[transition-state theory on optB88-vdW//r2SCAN+rVV10] amorphous SiO2 with a methylated surface, used as a model of SiOCH, having 2.8 Si-CH3 and 1.4 OH per square nanometer, RuO4 adsorbed on a full inhibitor layer of butyltrihydroxysilane (bound by Si(nBu)(OH)3 → SiC4H11O3* + H*; 2.8 per nm²), less one molecule per cell,, 1.45 nm² cell (remark: not checked against measurements; one patch of a glass that a learned potential made; the slab may have a lower form; with estimated vibrations): Arrhenius activation energy of molecular desorption (250 °C) = 0.72 eV, log10 of the rate constant of molecular desorption in s⁻¹ (150 °C) = 6.8, log10 of the rate constant of molecular desorption in s⁻¹ (250 °C) = 8.4, log10 of the rate constant of molecular desorption in s⁻¹ (350 °C) = 9.5